DFT results

Crystal	Space group	System	Functional	Remark	Highest optical phonon frequency at Γ [cm-1]
La4SnSbTe2	P2/m	-	GGA-PBEsol	without LO-TO splitting	145
B2 IrAl	Pm-3m	pressurized to 16 GPa	GGA-PBEsol	without LO-TO splitting	332
TaCoAg2Al4 intermetallic	P4/mmm	-	MACE-MPA-0 (machine-learned potential)	without LO-TO splitting	308
Hf5CN4	R-3m	-	MACE-MPA-0 (machine-learned potential)	without LO-TO splitting	501
AgHg2AlSe4	I-42m	-	PET-OMat-S (machine-learned potential)	without LO-TO splitting	323
tantalum vanadium boride Ta4VB6	Cmmm	-	PET-MAD-S 1.6 (machine-learned potential)	without LO-TO splitting	910
Ti5Co3	P4/mmm	-	PET-OMat-S (machine-learned potential)	without LO-TO splitting	318
UTi2 intermetallic	Fd-3m	-	r²SCAN	without LO-TO splitting	289
zirconium niobium tungsten carbide ZrNb2WC4	R3m	-	PET-OMAD-S (machine-learned potential)	without LO-TO splitting	681
osmium nickel fluoride OsNiF6	R-3	-	MACE-MPA-0 (machine-learned potential)	without LO-TO splitting	601
CrTa4ZrB6	P2/m	-	MACE-MPA-0 (machine-learned potential)	without LO-TO splitting	685
Ge6S2SeTe3	Pmmm	-	PET-OMAD-S (machine-learned potential)	without LO-TO splitting	197
Ti6CoPd intermetallic	Pm-3	-	LDA	without LO-TO splitting	304
calcium nickel germanide Ca2NiGe2	C2/m	-	MACE-MPA-0 (machine-learned potential)	without LO-TO splitting	216
molybdenum titanium gallium carbide MoTiGaC	P-3m1	-	PET-OMat-S (machine-learned potential)	without LO-TO splitting	641
hcp Ni	-	under biaxial strain of -3% in the (10-10) plane, other dimensions fixed	GGA-PBEsol	without LO-TO splitting	357